First-principles data

* Sr$_{2}$ZnGa$_{4}$Ge$_{3}$ (space group P$\bar{4}$m2, no. 115), neutral Zn on the Ge site (5-fold site), relative to the pure elements, supercell of 30 atoms: r2SCAN (remark: doubtful) formation energy E$_{f}$ -0.06 eV
* NaCoNi$_{2}$O$_{6}$ (010) surface (space group C2/m, no. 12), 12.5 Å thick film: SevenNet-l3i5 (machine-learned potential) γ$_{surf}$ 1.04 J m⁻²